{"formula": "pristine α-Al₂O₃(0001)", "case": "surface Al atom (bonded to 3 O, and to C of the adsorbate; 0.4 Å above the adsorbate-free surface's top heavy atom) beside intact adsorbed GaMe3, at a coverage of 0.73/nm²", "xc": "r2SCAN+rVV10", "remark": "at best metastable, as a reacted form is lower", "shortest bond length Al-O [Å]": 1.71, "longest bond length Al-O [Å]": 1.78, "bond length Al-C (to the adsorbate) [Å]": 2.10}